Calculated properties

[SevenNet-l3i5 (machine-learned potential)] tetragonal YPtInAl4 intermetallic (space group P4/mmm): shear modulus (Hill average) = 30.76 GPa, Young's modulus (Hill average) = 83.14 GPa, elastic constant C11 = 149.1 GPa, elastic constant C12 = 61.87 GPa, elastic constant C13 = 70.08 GPa, elastic constant C33 = 135.9 GPa
[DFT (PBEsol)] orthorhombic titanium tantalum nitride Ti3TaN2 (space group Imm2): shear modulus (Hill average) = 91.05 GPa, Young's modulus (Hill average) = 238.9 GPa, Drude plasma energy (mean over directions) = 3.234 eV, resistivity times mean free path, ρλ (mean over directions) = 15.83 10⁻¹⁶ Ω m², Poisson's ratio (Hill average) = 0.312, longitudinal speed of sound in a polycrystal = 6.545 km/s
[PET-OMat-S (machine-learned potential)] cubic TiMoNiAl intermetallic (space group F-43m): shear modulus (Hill average) = 51.28 GPa, Young's modulus (Hill average) = 138.6 GPa, elastic constant C11 = 208.8 GPa, elastic constant C12 = 127.9 GPa, elastic constant C44 = 60.12 GPa, Poisson's ratio (Hill average) = 0.351
[rVV10] triclinic Ag2Au2Br3Cl5 (space group P1): shear modulus (Hill average) = 7.53 GPa, Young's modulus (Hill average) = 20.36 GPa, highest zone-centre vibration of the computed cell = 311.2 cm⁻¹, energy of mixing from AgAuCl4 and AgAuBr4 in the C2/c structure = -0.275 meV/atom, Poisson's ratio (Hill average) = 0.352, hole mass (harmonic mean over directions) = 1.216 m_e
[DFT (PBEsol)] TlYTe2 (space group R3m): shear modulus (Hill average) = 18.39 GPa, Young's modulus (Hill average) = 46.95 GPa, elastic constant C11 = 54.16 GPa, elastic constant C12 = 21.25 GPa, elastic constant C13 = 25.27 GPa
[PET-OMat-S+D3(BJ) (machine-learned potential)] YTiBr2Cl4 (space group P1): shear modulus (Hill average) = 7.20 GPa, Young's modulus (Hill average) = 18.34 GPa, highest zone-centre vibration of the computed cell = 309.8 cm⁻¹, Poisson's ratio (Hill average) = 0.273
[PET-OMat-S (machine-learned potential)] monoclinic W2Ru2CN (space group Pm): shear modulus (Hill average) = 134.8 GPa, Young's modulus (Hill average) = 351.5 GPa, Poisson's ratio (Hill average) = 0.303, longitudinal speed of sound in a polycrystal = 5.836 km/s, transverse speed of sound in a polycrystal = 3.100 km/s, elastic Debye temperature = 453.6 K
[PET-OMAD-S (machine-learned potential)] SnPtS3Se (space group C2/m): shear modulus (Hill average) = 24.08 GPa, Young's modulus (Hill average) = 60.13 GPa, Poisson's ratio (Hill average) = 0.249, longitudinal speed of sound in a polycrystal = 3.459 km/s, transverse speed of sound in a polycrystal = 2.001 km/s, elastic Debye temperature = 234.2 K